According to PET-OMat-S (machine-learned potential), a neutral Hf vacancy (VHf) in HfTiMo2N4 (C2/m) (32-atom host supercell, chemical potentials taken from the elemental phases) has a defect formation enthalpy ΔHf of 2.14 eV. According to HSEsol, a (110) slab of americium phosphide (Fm-3m) (10.0 Å thick film) has a calculated band-gap energy of 0.00 eV. According to HISS, the (11-20) surface of MgPb3S4 (R-3m) (6.1 Å film) has a CBM depth below vacuum of 4.17 eV. At the HISS+SOC level, a (10-10) slab of Na3Ba3As2Bi (P-62m) (21.2 Å thick film) shows an E_vac − E_VBM of 2.18 eV. At the DFT-r2SCAN level, a neutral Au vacancy (VAu) (site 3 of 4) in PdAu7Ag4 (P-1) (24-atom supercell) shows an electronic density of states near the Fermi level (within about 0.4 eV) of 0.278 states/eV per atom. According to HISS, a (10-10) slab of cesium manganese tribromide (P6_3/mmc) (19.6 Å thick film) (remark: not the ground state) has a total magnetic moment per atom of 1.00 μB per atom. At the DFT-HSE06 level, S substituting for O in Ni2SiO4 (Fd-3m) (1 in 16) shows a calculated widest band gap in the vicinity of the Fermi level of 3.119 eV, a calculated gap between the highest occupied and lowest unoccupied levels of 3.119 eV, a net spin magnetic moment per cell of 16 μ_B and a highest spin moment of any atom of 1.756 μ_B. According to DFT (LDA), a (110) slab of Mg3Sc4Al (P4/mmm) (7.4 Å thick film) has a work function Φ of 3.35 eV. At the r2SCAN+D3(BJ)-ATM level, the (111) surface of Se (Pm-3m) (16.1 Å film) shows a work function Φ of 5.21 eV. When Se (gray, P3121) is measured, the work function is 5.9 eV (listed as electronic, not thermal, work function). At the DFT-r2SCAN level, Na2ZnSnS4 (I-42m) shows an elastic stiffness constant C44 of 3.65 GPa and a Poisson's ratio (Hill) of 0.401. According to r2SCAN+SOC, a (010) slab of TaWMo2 (Immm) (6.7 Å thick film) has a γ_surf of 3.24 J/m^2. According to DFT-r2SCAN, L10 VIr (P4/mmm) has an a of 2.740 angstrom and a c of 3.636 angstrom. When VIr (P4/mmm) is measured, a = 2.74, c = 3.68 Å (tetragonally distorted CsCl type).